{"compound": "GaInAsSb", "space_group": "P3m1", "system": "(112̄0) surface plane, 8.7 Å thick", "method": "hybrid DFT (HSE06)", "ionization potential [eV]": 5.26}
{"compound": "ScAuGe", "space_group": "F4̄3m", "system": "(110) surface plane, 4.4 Å thick", "method": "DFT (PBE)", "ionization potential [eV]": 4.16}
{"compound": "HgTe", "system": "film with its surfaces parallel to the (110) planes, around 12 angstroms thick, outermost tellurium swapped out for selenium", "method": "DFT (PBE)", "ionization potential [eV]": 5.04}
{"compound": "monoclinic GaAlO₃", "system": "(001) surface plane, 16.7 Å thick", "method": "DFT (PBE)", "ionization potential [eV]": 6.63}
{"compound": "1T-HfS2", "space_group": "P-3m1", "system": "sheet, 1 layer", "method": "DFT (r2SCAN)", "ionization potential [eV]": 6.71}
{"compound": "ZrS₂", "system": "two-dimensional structure", "method": "DFT (PBEsol)", "ionization potential [eV]": 6.37}
{"compound": "NbOBrI", "space_group": "C2", "system": "two-dimensional structure, N = 2 layers", "method": "hybrid DFT (HSE06)", "ionization potential [eV]": 6.04}
{"compound": "zinc-blende SiGe", "space_group": "F-43m", "system": "(110) surface, 7.8 Å film, hydrogen-capped", "method": "DFT (LDA)", "ionization potential [eV]": 4.68}